DFT results

## adatom of H on free-standing monolayer WSe2 (2H) under 4% biaxial tension
HSE06 results
q at E_F = E_VBM + E_g/2: 1 e
highest stable charge state: 1 e
q_min (stable charge states): 0.00 e

## Ti on W's site beside a vacancy of S in free-standing monolayer 2H-WS2
HSE06 results
q at E_F = E_VBM + E_g/2: -1 e
highest stable charge state: 0.00 e
q_min (stable charge states): -2 e

## Fe on Mo's site in free-standing monolayer 2H-MoTe2
r2SCAN+rVV10 results
q at E_F = E_VBM + E_g/2: 0.00 e

## O2 on S's site in free-standing monolayer 2H-MoS2
rev-vdW-DF2 results
q at E_F = E_VBM + E_g/2: 0.00 e

## freestanding monolayer h-BN with CH3 at the N site
r2SCAN+rVV10 results
q at E_F = E_VBM + E_g/2: 0.00 e

## CN substituting for Se in freestanding monolayer 2H-MoSe2
dielectric-dependent range-separated hybrid r2SCAN results
q at E_F = E_VBM + E_g/2: 0.00 e
highest stable charge state: 1 e
q_min (stable charge states): -1 e

## silver adatom on free-standing single-layer phosphorene
rev-vdW-DF2 results
q at E_F = E_VBM + E_g/2: 0.00 e